Simulation summary

| compound | space group | functional | shear modulus [GPa] | Young's modulus [GPa] | Poisson ratio | density [g/cm³] | hydrostatic bulk modulus [GPa] | universal anisotropy index |
|---|---|---|---|---|---|---|---|---|
| Sr2Ir5B4 | Fmmm | r2SCAN | 108 | 273 | 0.26 | 12.3 | 191 | 0.19 |
| Bi2NiO8Ru | No. 65 | r2SCAN+U | 79.1 | 204 | 0.29 | 8.01 | 157 | 1.5 |
| As2Ba2Cd | No. 36 | r2SCAN+rVV10 | 23.1 | 58.1 | 0.26 | 5.53 | 39.7 | 0.45 |
| AuSc2Zn2 | No. 107 | r2SCAN | 49.2 | 126 | 0.28 | 7.78 | 96.4 | 1.5 |